First-principles data

h-boron nitride, V_N center, at the measured lattice, charge 0, spin 1/2, about Cs symmetry, nucleus: B with 2 N at 1.44 Å, with the most spin / HSE06 (remark: in a test radical the isotropic part was over 25% off the all-electron value) / smallest-magnitude principal value of the ¹¹B hyperfine tensor: 251 MHz / middle ¹¹B hyperfine tensor eigenvalue (ordered by magnitude): 251 MHz / largest-magnitude principal value of A(¹¹B): 311 MHz / core spin-polarisation contribution to the ¹¹B Fermi contact term: -19.4 MHz